Simulation summary

Compound; Space group; Case; Theory; Remark; Isotropic ⁷³Ge hyperfine coupling a [MHz]; Axial ⁷³Ge hyperfine coupling b (A∥ = a + 2b) [MHz]
zinc-blende SiGe; F-43m; palladium substitutional on silicon, an ordered alloy, charge +1, spin 1/2, about C3v symmetry, nucleus: Ge with 4 Si at 2.40 Å, 3.86 Å from the atom with the most spin, mean of 3 alike; DD-PBE0 on HSE06 geometries; "sensitive to the k-mesh; the isotropic part lacks core polarization"; -7.90; -1.84
germanium (Ge); -; sulfur at a substitutional site next to indium at a substitutional site, at the measured lattice, charge 0, spin 1/2, about C3v symmetry, nucleus: Ge with 3 Ge at 2.45 Å and 1 S at 2.47 Å, with the most spin, mean of 3 alike; r2SCAN on HSE06 geometries; "the cell is far too small for this state; sensitive to the k-mesh; the isotropic part lacks core polarization"; -53.8; -5.66
alpha-quartz germanium dioxide; P3_121; fluorine substitutional on oxygen next to a fluorine substitutional on oxygen, charge -1, spin 1/2, about C1 symmetry, nucleus: Ge with 2 O at 1.82 Å, 1 F at 1.83 Å and 1 Ge at 2.67 Å, with the most spin; HSE06; "this charge is never the stable one; the isotropic part lacks core polarization"; -676; -9.63